crystal, symmetry, case, functional, remark, result
Zn8IrMg3, "Cm, no. 8", "neutral Zn vacancy (site 3 of 4), 36-atom supercell, referenced to the pure elements", LDA, doubtful: it includes the strain energy of another functional's geometry, formation energy E_f 1.03 eV
Ga2Zn2Ca2Sr, "R-3m, no. 166", -, r2SCAN, doubtful, electronic density of states near the Fermi level (within about 0.4 eV) 0.364 states/eV per atom
Ga2ZnPdLa, "I-4m2, no. 119", -, HSE06, -, electronic density of states near the Fermi level (within about 0.2 eV) 0.506 states/eV per atom
Pt4NiCo3Fe4, "Imm2, no. 44", -, GAM, doubtful: it includes the strain energy of another functional's geometry, ΔE_mix vs. P63/mmc FeCoPt and P63/mmc FeNiPt 0.433 meV atom⁻¹
Sn6GeO8, "P6_3mc, no. 186", "neutral O vacancy (site 3 of 4), 30-atom supercell, referenced to the pure elements", r2SCAN, -, formation energy E_f 3.93 eV
Rb2LaBiS4, P2/m, -, HSE06, -, theoretical maximum bandgap in the neighbourhood of the Fermi energy 2.634 eV; theoretical E_LUMO − E_HOMO 2.634 eV
AuPd2RhSc4, "R-3m, no. 166", -, r2SCAN, -, electronic density of states near the Fermi level (within about 0.4 eV) 0.598 states/eV per atom
InHg2CuS4, "Pmn2_1, no. 31", "Ni-on-Cu substitution, 1/4 substitution", r2SCAN+rVV10, -, M_tot per cell 1.074 Bohr magnetons; maximum spin magnetic moment on a single atom 0.933 Bohr magnetons